First-principles data

| crystal | symmetry | system | theory | result |
|---|---|---|---|---|
| LaSi₂NbO₈ | I4̄m2, #119 | same cell size and shape as YSi₂NbO₈ | r²SCAN | ⟨dNN⟩ 1.706 Å; mean bond length between the La site and its 8 nearest neighbours 2.341 Å |
| AlBP₂ | R3m, #160 | under uniaxial strain of +2% in the [0001] direction, other dimensions fixed | r²SCAN | ⟨dNN⟩ 2.100 Å; distance from aluminum to the closest atom in its first coordination shell 2.274 Å; first-shell Al bond distance (max.) 2.413 Å |
| InAl₂NP₂ | I4̄m2, #119 | shear strain of +0.75% between the [100] and [001] directions | r²SCAN | ⟨dNN⟩ 2.204 Å; distance from indium to the closest atom in its first coordination shell 2.477 Å; first-shell In bond distance (max.) 2.481 Å |
| TiAg2 | Cmcm | on the lattice of TiCu2 | PBEsol | ⟨dNN⟩ 2.583 Å; mean bond length between the Ag site and its 12 nearest neighbours 2.629 Å |
| ordered ScAl₀.₅Ga₀.₅ | P4/mmm, #123 | same cell size and shape as Sc₂ZnGa | r²SCAN | ⟨dNN⟩ 2.885 Å; mean bond length between the Al site and its 8 nearest neighbours 2.885 Å |
| Nb3CrMo4 | P4/mmm | on the lattice of Nb3TiMo4 | r²SCAN | ⟨dNN⟩ 2.755 Å; mean bond length between the Cr site and its 8 nearest neighbours 2.700 Å |
| VS₂ | P6₃/mmc, #194 | same cell size and shape as NbS₂ | r²SCAN+D3(BJ) | ⟨dNN⟩ 2.396 Å; mean bond length between the V site and its 6 nearest neighbours 2.396 Å |
| Ti₂AlCu | P4/mmm, #123 | same cell size and shape as Ti₂AlAg | r²SCAN | ⟨dNN⟩ 2.785 Å; mean bond length between the Cu site and its 12 nearest neighbours 2.852 Å |